Calculated properties

| Crystal | Symmetry | Functional | Remark | Energy of mixing from GaAs and GaP in the F-43m structure [meV/atom] |
|---|---|---|---|---|
| ordered GaAs0.25P0.75 | P-43m, no. 215 | RPBE | doubtful: it includes the strain energy of another functional's geometry | 7.334 |